La on Al's site next to Y on Al's site in α-Al2O3 (R-3c) (charge +2, spin 1, about C1 symmetry, nucleus: O with 4 Al at 1.86 to 1.99 Å, 2.55 Å from the atom with the most spin) was studied in PBEsol on HSE06 geometries, where its isotropic ¹⁷O hyperfine constant A_iso equals -1.60 MHz, its axial component of the ¹⁷O hyperfine tensor, (A∥ − A_iso)/2 equals -4.22 MHz, its C_Q(¹⁷O) equals 1.68 MHz and its local spin population from Voronoi analysis equals 0.051 electrons. Within DD-PBE0 on HSE06 geometries, W substituting for Hf in ferroelectric orthorhombic hafnia (charge -1, spin 3/2, about C1 symmetry, nucleus: O with 3 Hf at 2.03 to 2.12 Å, 2.79 Å from the atom with the most spin) (remark: the electron may be partly the host's own) is found to have an isotropic ¹⁷O hyperfine constant A_iso of -10.6 MHz, an axial component of the ¹⁷O hyperfine tensor, (A∥ − A_iso)/2 of -1.11 MHz, a C_Q(¹⁷O) of 0.81 MHz and a local spin population from Voronoi analysis of 0.043 electrons. The complex formed by Si substituting for Zr and Si substituting for Zr in m-zirconium dioxide (charge -1, spin 1/2, about C1 symmetry, nucleus: O with 4 Zr at 2.14 to 2.29 Å, 3.91 Å from the atom with the most spin) was studied in HSE06 (remark: this charge is never the stable one), where its isotropic ¹⁷O hyperfine constant A_iso equals -2.25 MHz, its axial component of the ¹⁷O hyperfine tensor, (A∥ − A_iso)/2 equals -3.68 MHz, its C_Q(¹⁷O) equals -1.09 MHz, its quadrupole asymmetry parameter equals 0.18, its local spin population from Voronoi analysis equals 0.042 electrons and its p-projected spin magnetization within the atom's PAW sphere equals 0.012 electrons.